With HSE06 hybrid DFT, we obtain for Li4PbSb2 (space group R-3m) a lowest optical phonon at the zone centre (negative if imaginary) of 47.76 cm⁻¹.
With HSE12, we obtain for tetragonal Ni<sub>2</sub>Au (space group I4/mmm) (remark: doubtful: it relaxed to a cell whose proportions differ from the given one's by over 8%) a lowest optical phonon at the zone centre (negative if imaginary) of 151.3 cm⁻¹.
With PET-MAD-S 1.6+D3(BJ) (machine-learned potential), we obtain for FrInS2 (space group C2/c) a lowest optical phonon at the zone centre (negative if imaginary) of 20.35 cm⁻¹.
Calculations on tetragonal K<sub>2</sub>NiBr<sub>5</sub> (space group I4mm) with DFT (PBEsol) yield a lowest optical phonon at the zone centre (negative if imaginary) of 26.24 cm⁻¹.
Calculations on monoclinic ordered In<sub>0.25</sub>Ga<sub>0.5</sub>Al<sub>0.25</sub>Sb (space group C2/m) with r2SCAN meta-GGA yield a lowest optical phonon at the zone centre (negative if imaginary) of 38.38 cm⁻¹.
With PET-MAD-S 1.6 (machine-learned potential), we obtain for trigonal SrLa<sub>3</sub>Al<sub>8</sub> (space group P3m1) a lowest optical phonon at the zone centre (negative if imaginary) of 74.33 cm⁻¹.
With DFT (PBEsol), we obtain for HP-Bi<sub>2</sub>O<sub>3</sub> (space group P31c) a lowest optical phonon at the zone centre (negative if imaginary) of 41.97 cm⁻¹, a mean electronic relative permittivity of 7.755, a long-wavelength refractive index (mean over directions) of 2.785 and a birefringence (extraordinary less ordinary index) of 0.013. In the lab, Bi2O3 (monoclinic, P21/c) shows a refractive index of 2.45 (at 589 nm, only one index listed).
With DFT (PBEsol), we obtain for trigonal HfTa<sub>3</sub>Ga<sub>2</sub>N<sub>2</sub> (space group P3m1) a lowest optical phonon at the zone centre (negative if imaginary) of 60.92 cm⁻¹.
Calculations on trigonal Si<sub>3</sub>C (space group P-3m1) ([11-20] axis strained uniaxially by +3%) with HSE06 hybrid DFT yield a lowest optical phonon at the zone centre (negative if imaginary) of 76.96 cm⁻¹.
Calculations on trigonal Sc<sub>2</sub>InAl<sub>3</sub>N<sub>6</sub> (space group P-3m1) (under biaxial strain of +1.6% in the (0001) plane) with r2SCAN meta-GGA yield a lowest optical phonon at the zone centre (negative if imaginary) of 94.60 cm⁻¹, a mean lattice thermal conductivity at 300 K of 8.161 W/(m K), a lattice thermal conductivity across the c axis at 300 K of 8.873 W/(m K), a lattice thermal conductivity along the c axis at 300 K of 6.736 W/(m K) and a mean lattice thermal conductivity at 300 K with a single isotope of each element of 8.164 W/(m K).
With DFT (PBEsol), we obtain for rhombohedral Al<sub>4</sub>C<sub>3</sub> ([1-100] axis strained uniaxially by -1%) a lowest optical phonon at the zone centre (negative if imaginary) of 166.3 cm⁻¹, a mean lattice thermal conductivity at 300 K of 26.46 W/(m K), a lattice thermal conductivity across the c axis at 300 K of 27.70 W/(m K), a lattice thermal conductivity along the c axis at 300 K of 23.99 W/(m K) and a mean lattice thermal conductivity at 300 K with a single isotope of each element of 26.51 W/(m K).
With DFT-LDA, we obtain for cubic VRu<sub>2</sub>Hg (space group Fm-3m) (at a pressure of 10 GPa) a lowest optical phonon at the zone centre (negative if imaginary) of 131.6 cm⁻¹.
Calculations on orthorhombic YCoSn<sub>2</sub> (space group Cmcm) with DFT (PBEsol) yield a lowest optical phonon at the zone centre (negative if imaginary) of 73.30 cm⁻¹.
With DFT (PBEsol), we obtain for tetragonal Sr<sub>4</sub>MgAg (space group P4/mmm) a lowest optical phonon at the zone centre (negative if imaginary) of 39.41 cm⁻¹, a resistivity from phonons at 300 K (in the basal plane) of 26.81 μΩ cm, a resistivity from phonons at 300 K (along c) of 30.26 μΩ cm, an electron-phonon coupling constant λ of 0.284 and an electrons' mean free path at 300 K of 8.008 nm.
Calculations on cubic ZrIrZnIn (space group F-43m) ([110] axis strained uniaxially by +1%) with PET-OMat-S (machine-learned potential) yield a lowest optical phonon at the zone centre (negative if imaginary) of 93.99 cm⁻¹.
Calculations on tetragonal PtS (space group P4<sub>2</sub>/mmc) (under biaxial strain of -2.4% in the (110) plane, other dimensions fixed) with GFN1-xTB (tight binding) (remark: doubtful: it relaxed to a cell whose proportions differ from the given one's by over 8%) yield a lowest optical phonon at the zone centre (negative if imaginary) of 76.51 cm⁻¹.